Calculated properties

compound & case & method & remark & result \\
\hline
α-cristobalite SiO2(101) surface with 4.9 single silanol groups per nm² & band of the Si-O stretch of OH bonded to Si (mixed with the motion of the slab's own bonds; 4 modes per cell) at the reacting site after the step B-O-H* + HfCl4 → B-O-HfCl3* + HCl (earlier: BCl3 binds at O-H and loses Cl as HCl, then H2O replaces the grafted group's Cl with OH, releasing HCl (twice)), supercell cross-section 1.6 nm² & DFT (PBEsol) & the product may have lower forms & mean bond length ⟨r⟩ of the stretching bonds 1.631 Å \\
NH2/NH-terminated β-Si3N4(0001) (6.0 NH2 nm⁻², 6.0 NH nm⁻²) & band of the symmetric N-H stretch of hydrogen-bonded NH2 bonded to Si (one mode per cell) at the reacting site after the step N-H* + Si(nPr)(OMe)3 → N-Si(nPr)(OMe)2* + MeOH, supercell cross-section 1.5 nm² & rev-vdW-DF2 & the product may have lower forms & mean bond length ⟨r⟩ of the stretching bonds 1.024 Å \\
amorphous InGaZnO4 surface model (OH coverage = 6.9 nm⁻²) & band of the O-H stretch of hydrogen-bonded OH bonded to Ga and In (one mode per cell) at the reacting site before the step O-H* + HfCl4 → O-HfCl3* + HCl, supercell cross-section 1.2 nm² & r2SCAN+rVV10 & one small patch, and a learned potential made the glass & mean bond length ⟨r⟩ of the stretching bonds 0.983 Å; Cartesian IFC between the bonded atoms in the bond direction 40.0 eV/Å²; hydrogen-to-oxygen distance in the hydrogen bond 1.81 Å \\
hydroxylated (-111) surface of monoclinic HfO2 with 2.3 terminal OH/nm² and 2.3 bridging OH/nm² & band of the O-H stretch of hydrogen-bonded OH bonded to two Hf (3 modes per cell) at the reacting site before the step O-H* + TaCl5 → O-TaCl4* + HCl, supercell cross-section 1.3 nm² & rev-vdW-DF2 & - & mean bond length ⟨r⟩ of the stretching bonds 1.012 Å \\
otherwise H-covered Si(110) & band of the symmetric Sn-H stretch of SnH3 bonded to Si (one mode per cell) at the reacting site after the step SnH4(g) → SnH3* + H* (at two bonded surface atoms (bare Si and bare Si)), 1.3 nm² cell & rev-vdW-DF2 & the product may have lower forms & mean bond length ⟨r⟩ of the stretching bonds 1.729 Å \\
uncovered (0001) face of ruthenium & band of the symmetric Ru-O stretch of O bonded to three Ru (one mode per cell) at the reacting site after the step OMe* → O* + CH3* (earlier: OMe is adsorbed alone), supercell cross-section 1.0 nm² & r2SCAN+rVV10 & the product may have lower forms & mean bond length ⟨r⟩ of the stretching bonds 1.992 Å; Cartesian IFC between the bonded atoms in the bond direction 9.5 eV/Å² \\
GaN(10-10) slab with a single H adsorbed on every top-layer N and a single OH on every top-layer Ga & band of the Ga-O stretch of OH bonded to Ga (mixed with the antisymmetric Ga-N stretch of NH bonded to three Ga; 6 modes per cell), supercell cross-section 1.0 nm² & DFT (PBEsol) & - & mean bond length ⟨r⟩ of the stretching bonds 1.833 Å \\